DFT results

Rh(001)–LiTaO3(10−10) (lithium niobate type) interface by r2SCAN+rVV10 with HSE06 band edges → n-SBH 1.79 eV
tetragonal HfO2(101) covered by orthorhombic Pt2Ge3(100) by r2SCAN+rVV10 with HSE06 band edges (remark: this method failed a lab check: a barrier's change between two metals on one substrate) → n-SBH 2.71 eV, p-SBH 3.60 eV